{"formula": "single Hf adatom on free-standing graphene containing a reconstructed V2(555-777) divacancy", "xc": "rev-vdW-DF2 on r²SCAN+rVV10 geometries", "remark": "not checked against measurements; assumes that the spin changes freely", "Eb for penetration through the sheet, from the landing site [eV]": 3.41}
{"formula": "gaseous ZrOI⁻", "case": "singlet, anion of: iodooxozirconium", "xc": "PBE0-D3(BJ)//ωB97X-D3(BJ)", "ΔE_elec(triplet − singlet) [eV]": 0.04}